First-principles data

gaseous YCp2H⁻ (doublet, anion of: bis(cyclopentadienyl)hydridoyttrium) was studied in ωB97X-D3(BJ), where its ZPVE equals 4.686 eV.
gaseous PdMe2(PMe3)⁺ (doublet, rearranged, cation of: dimethyl(trimethylphosphine)palladium) was studied in ωB97X-D3(BJ), where its ZPVE equals 5.206 eV.
Within ωB97X-D3(BJ), gaseous NbCl4(NHtBu)⁻ (doublet, anion of: (tert-butylamido)tetrachloroniobium) is found to have a ZPVE of 3.910 eV.
gaseous LaCl3(CO) (name: carbonyltrichlorolanthanum) was studied in ωB97X-D3(BJ), where its ZPVE equals 0.260 eV, its lowest harmonic vibrational wavenumber equals 26 cm⁻¹ and its harmonic wavenumber of the highest-frequency mode equals 2313 cm⁻¹.
Within ωB97X-D3(BJ), gaseous Cr(CO)5(N2) (name: pentacarbonyl(dinitrogen)chromium) is found to have a ZPVE of 1.400 eV.
gaseous Sn(OH)(iPr-amd)⁺ (doublet, cation of: (N,N'-diisopropylacetamidinato)(hydroxo)tin) was studied in ωB97X-D3(BJ), where its ZPVE equals 7.019 eV.
Within ωB97X-D3(BJ), gaseous TeH(hmds)⁻ (doublet, anion of: (bis(trimethylsilyl)amido)hydridotellurium) is found to have a ZPVE of 6.362 eV.
Within ωB97X-D3(BJ), gaseous S(NEt2)2 (name: bis(diethylamido)sulfur) is found to have a ZPVE of 7.672 eV.
gaseous Pt(vtms)(CO)2⁺ (doublet, cation of: dicarbonyl(vinyltrimethylsilane)platinum) was studied in ωB97X-D3(BJ), where its ZPVE equals 4.677 eV.